{"formula": "titanium vanadium aluminum carbide (Ti3VAl2C2)", "sg": "P3m1, trigonal", "case": "(0001)-plane biaxial strain: +2%", "xc": "LDA", "density of states within about 0.2 eV of the Fermi level [states/eV per atom]": 0.474}
{"formula": "scandium vanadium carbide (ScVC2)", "sg": "R-3m, rhombohedral", "case": "(10-10)-plane biaxial strain: -1.2%", "xc": "PBE", "density of states within about 0.2 eV of the Fermi level [states/eV per atom]": 0.215, "mean Fermi velocity [10⁵ m/s]": 4.100, "energy relative to the unstrained cell [meV/atom]": 4.818, "mean in-plane stress, positive in tension [GPa]": -5.947}
{"formula": "PbZnSeTe", "sg": "Fmmm", "case": "at 6 GPa", "xc": "PBEsol", "density of states within about 0.2 eV of the Fermi level [states/eV per atom]": 0.446}
{"formula": "ordered Ge0.75Sn0.25", "sg": "P-4m2, tetragonal", "xc": "revPBE", "density of states within about 0.2 eV of the Fermi level [states/eV per atom]": 0.058}
{"formula": "intermetallic Ba2NdIn", "sg": "Fm-3m, cubic", "xc": "PBE", "density of states within about 0.2 eV of the Fermi level [states/eV per atom]": 5.077, "mean Fermi velocity [10⁵ m/s]": 0.673, "spin polarisation near the Fermi level [%]": 82.59, "largest spin moment on one atom [μB]": 3.477}
{"formula": "AsIIr", "case": "2D form, -3% equibiaxial in-plane strain", "xc": "LDA", "density of states within about 0.2 eV of the Fermi level [states/eV per atom]": 0.857, "energy relative to the unstrained cell [meV/atom]": 21.64, "mean in-plane stress, positive in tension [N/m]": -2.869}
{"formula": "hcp Cu", "case": "+2% (0001) biaxial strain, out-of-plane dimension fixed", "xc": "PBE", "density of states within about 0.2 eV of the Fermi level [states/eV per atom]": 0.330, "mean Fermi velocity [10⁵ m/s]": 9.846, "mean in-plane stress, positive in tension [GPa]": 5.760}
{"formula": "hafnium copper oxide (HfCu3O4)", "sg": "P2/m, monoclinic", "case": "under 1.5 GPa pressure", "xc": "WC", "density of states within about 0.2 eV of the Fermi level [states/eV per atom]": 0.284, "spin polarisation near the Fermi level [%]": -52.22, "largest spin moment on one atom [μB]": 0.510}
{"formula": "cobalt platinum silicide (CoPt2Si6)", "sg": "I4/mmm, tetragonal", "case": "same cell size and shape as CoNi2Si6", "xc": "PW91", "density of states within about 0.2 eV of the Fermi level [states/eV per atom]": 0.128}
{"formula": "TiV", "sg": "Pmmn", "case": "on the lattice of TiTa", "xc": "PBE", "density of states within about 0.2 eV of the Fermi level [states/eV per atom]": 1.591}
{"formula": "rubidium lanthanum copper oxide (RbLaCuO3)", "sg": "Imm2, orthorhombic", "case": "under 6 GPa pressure", "xc": "PBEsol", "density of states within about 0.2 eV of the Fermi level [states/eV per atom]": 0.148}
{"formula": "Pt3SSe2Te3", "case": "sheet", "xc": "PBEsol", "remark": "doubtful", "density of states within about 0.2 eV of the Fermi level [states/eV per atom]": 0.269}